{"formula": "gas-phase abstraction Ru(MeCp)2 + Cl → Ru(cyclo[C(CH2)CHCHCHCH])(MeCp) + HCl", "xc": "ωB97X-D3(BJ)", "Hirshfeld partial charge on the Ru atom of the first product [e]": 0.30, "newly formed Cl–H bond distance in product 2 [Å]": 1.28, "Mayer bond order of the new Cl-H bond in the second product": 0.99, "Hirshfeld partial charge q(Cl) in the second product [e]": -0.13}